{"formula": "MgCd2S3", "case": "(10-10) film, about 10 Å thick ({211} on the underlying cubic axes), with Zn for the outermost Cd", "xc": "PBEsol", "ionisation energy [eV]": 5.69}